Crystal, Space group, Theory, Bulk modulus [GPa]
Ca1 Cu4 Pt1, P-6m2, DFT-r2SCAN, 120
Ag2 Ca1 F6 Mg1, P21/c, DFT-r2SCAN, 82